Computed values

At the r²SCAN+D3(BJ)-ATM level, Al2In4Sr3 (010) [C2/m] (7.3 Å thick layer) shows a density of states within about 0.2 eV of the Fermi level of 0.691 states/eV per atom. At the HSE06 level, a neutral Pd-on-Al antisite in Pt2PdAl [P4/mbm] (32-atom cell, from the pure elements) (remark: doubtful: it includes the strain energy of another functional's geometry) shows a formation energy of 3.71 eV. According to PET-OMat-S (machine-learned potential), Tl4SSe [C2/m] has a lowest optical phonon at the zone centre (negative if imaginary) of 15.30 cm⁻¹. At the r2SCAN level, neutral selenium on the cobalt site (Se_Co) in CoNa2Se2 [Ibam] (30-atom supercell, referenced to the pure elements) (remark: not the ground state; doubtful: it includes the strain energy of another functional's geometry) shows a formation energy of 0.32 eV. At the MACE-MPA-0+D3(BJ) (machine-learned potential) level, CaGeMg [Pnma] shows a formation energy of -0.63 eV/atom. According to HSE06, N4Zr3 [R-3m] has a formation energy of -1.64 eV/atom. At the vdW-DF-cx level, CoTeY3 (010) [P21/m] (7.8 Å thick layer) shows a work function of 2.25 eV. At the HSE06 level, a film with its surfaces parallel to the (11-20) planes of AuBaGe (thickness ≈ 9 Å, indices referred to the ordered cell) shows a computed band gap of 0.00 eV. At the PET-OMAD-S (machine-learned potential) level, Si2Ti2W [P4/mbm] shows a bulk modulus of 180 GPa. According to HSE06, a film with its surfaces parallel to the (100) planes of CaIrP (~8 Å thick, indexed on the ordered crystal's axes, outermost Ca replaced by Sr) has a density of states within about 0.2 eV of the Fermi level of 0.323 states/eV per atom and a largest spin moment on one atom of 0.075 μB. At the MACE-MPA-0 (machine-learned potential) level, AgCu3Rh3 [Cmcm] shows a shear modulus (Hill average) of 58.28 GPa, a Young's modulus (Hill average) of 154.5 GPa, a highest zone-centre vibration of the computed cell of 213.6 cm⁻¹, an energy of mixing from Rh3Cu4 and Rh3Ag4 in the I4/mmm structure of 26.40 meV/atom, a Poisson's ratio (Hill average) of 0.326 and a longitudinal speed of sound in a polycrystal of 4.659 km/s. At the PBEsol level, Mo5TaW4 (101) [P4/mmm] (6.2 Å thick layer) shows a work function of 3.99 eV. According to PET-OMat-S (machine-learned potential), Ni5In [Cmmm] has a lowest optical phonon at the zone centre (negative if imaginary) of 125.0 cm⁻¹. At the DD-PBE0 level, K2HfH6 [P-62m] shows a computed band gap of 5.74 eV. At the r2SCAN level, a substitutional tellurium impurity at the arsenic site (Te_As) (site 6 of 6) in ordered Ga0.5Al1.5BAs3 [P3m1] (substitution level 1/18) shows a lattice constant a of 3.833 Å, a lattice constant c of 18.94 Å, a mean distance from the doped site to its nearest neighbour of 2.284 Å and a change in volume per atom of 1.456 %. According to SevenNet-0 (machine-learned potential), CGaHfTa [P-3m1] has a lowest optical phonon at the zone centre (negative if imaginary) of 38.98 cm⁻¹.